DFT results

r2SCAN+rVV10 predicts that wurtzite Al0.75Sc0.25N doped with 8.33% Ga on the cation sites ((0001) film, biaxial strain ε = +1%, one quasi-random cation arrangement in an Al32Sc12Ga4N48 cell) (remark: not checked against measurements) has a static dielectric constant perpendicular to c at fixed strain of 9.35 and a static dielectric constant parallel to c at constant strain, ε∥^S of 12.60.
PBEsol predicts that wurtzite ZnO:Si with 4.17% cation-site substitution and 4.17% of cation sites vacant for charge compensation (no applied stress, one SQS realization with cell contents Zn44Si2O48) (remark: not checked against measurements) has a static dielectric constant perpendicular to c at fixed strain of 9.91 and a static dielectric constant parallel to c at constant strain, ε∥^S of 11.08.